DFT results

[rev-vdW-DF2//r2SCAN+rVV10] amorphous SiO2 with 4.1 OH/nm², reaction O-H* + MoOCl4 → O-MoOCl3* + HCl at a full inhibitor layer of acetic acid (bound by AcOH + OH* → C2H3O2* + H2O; 3.4 per nm²), 1.45 nm² cell (remark: not checked against measurements; one patch of a glass that a learned potential made; the separated products may be too high; the slab has a lower form): reaction energy from the separated reactants to the separated products = 0.68 eV
[PBE0-D3(BJ)] gas-phase reaction ReCp(CO)2(SMe2) → ReCp(CO)2 + Me2S: Re-S bond length to the leaving ligand in the reactant = 2.356 Å, sum of Wiberg-Mayer bond orders to the leaving ligand = 0.58, relaxed force constant of the dissociating bond = 173 N/m, Q_Bader(L), L = leaving ligand, reactant geometry = 0.10 e, vertical bond dissociation energy, electronic energy only = 229 kJ/mol
[HSE06 ΔSCF] amorphous ZrO2 on amorphous Al2O3, O atom (bonded to 3 Zr at 2.06 to 2.12 Å; 4.9 Å from the defect's centre; 4.0 Å into the amorphous ZrO2 from the interface) at an O vacancy (charge 0; 0.3 Å into the amorphous Al2O3 from the interface) in a stack (remark: atoms' shifts narrowly missed their lab check; one small model of the interface): ΔBE(O 1s) vs. the interior mean of defect-free amorphous ZrO2 = -0.22 eV
[LAK on r2SCAN geometries] amorphous oxide with a metal composition of In:Ga:Zn = 2:1:1, O atom (bonded to 1 In, 1 Ga and 1 Zn at 1.80 to 2.17 Å), defect-free, quenched sample 3 (remark: such values missed their lab check; a learned potential made the glass): C_Q (e²qQ/h) of ¹⁷O = 3.63 MHz
[HSE06 ΔSCF on r2SCAN geometries] amorphous InGaZnO4, O atom (neighbours Ga at 1.81 Å (which has 4 O), In at 2.14 Å (5 O), In at 2.60 Å (6 O); 2.55 Å from the defect) at interstitial H (charge -1; as H on metal; nearest metals Ga at 1.6 Å, In at 2.1 Å, In at 2.7 Å, Zn at 3.3 Å and In at 3.4 Å) (remark: not checked against measurements; a learned potential made the glass; usually not the lowest form at this charge; without the cell's charged background, about 0.2 eV higher per unit of positive charge): ΔEB(O 1s) with respect to the pristine-film O average = -0.90 eV
[rev-vdW-DF2] MoO(CH2CHCHCH2)* → MoO* + CH2CHCHCH2* on Mo(110): d(Mo–C) at the transition state for the bond being cleaved = 3.02 Å, abs(ν_imag) at the TS, rigid slab = 141 cm^-1, transition-state net Bader charge of the adsorbate = -1.80 e, ΔZPE‡ (forward) = -0.02 eV
[DLPNO-CCSD(T)/CBS//B3LYP-D4 plus ωB97M-V/SMD solvation] F⁻ attack on B(OH)2–OSi(OH)3 with B–O bond rupture in water (molecular model of borosilicate glass), 3 further explicit waters, etchant at 1 mol/L, an alternative to the lowest path found, associative path (remark: this method missed its lab check): free energy of activation ΔG_act (25 °C, max. rise from reactants or any prior minimum) = 80.0 kJ/mol
[GGA-PBEsol] tetragonal (P42/nmc) ZrO2 co-doped with 3.12 at.% Sc and 3.12 at.% V (cation basis), stress-free, one quasi-random Zr30ScVO64 cell (remark: the same calculation in r2SCAN+rVV10 missed its lab check): average clamped static dielectric constant = 45.2, lowest principal static dielectric constant at constant strain = 21.8, intermediate principal static dielectric constant at constant strain = 56.4, maximum principal value of the clamped static dielectric tensor (constant strain) = 57.5
[r2SCAN + Landauer transport] Al at the Σ3 (111)[1-10] symmetric tilt grain boundary (coherent twin) in fcc Rh, substituting for Rh, 3.2 solute atoms per nm² (remark: this method missed its lab check on pure metals' clean boundaries; may not be converged): increase in resistance-area product over the clean boundary = 0.229 fΩ m², resistance–area product (RA) = 0.302 fΩ m², 1 − T̄ (T̄ = mean electron transmission probability) = 40.1 %, ballistic Landauer conductance per unit area = 1.325 ×10¹⁵ S/m²
[ωB97M-V//ωB97X-D3(BJ)] gaseous Ta(OEt)2, name: diethoxotantalum (remark: a ground state's spin is unsure; spin-contaminated): E(cation, optimized) − E(cation, neutral geometry) = -0.41 eV
[RPBE on r2SCAN geometries] Mo on Ni's site in amorphous Ni50Ta50, mean over sites (remark: not checked against measurements; a learned potential made the glass; only 2 sites gave a value; sites were chosen for an easy hop of the host's atom): defect-pair binding energy with a neighbouring V_Ni (positive: attractive, negative: repulsive) = 0.21 eV
[rev-vdW-DF2] the reaction CH3CCH* → CH3CC* + H* on Ru(10-15) (remark: this method missed its lab check): activation energy (Ea) relative to the adsorbed reactant state = 0.13 eV, transition-state energy relative to the gas-phase reactant = -3.11 eV